r2SCAN meta-GGA run on cesium scandium cadmium iodide CsScCdI6 (space group P312, trigonal) (remark: doubtful) finished: reciprocal of the direction-averaged inverse hole effective mass = 1.766 mₑ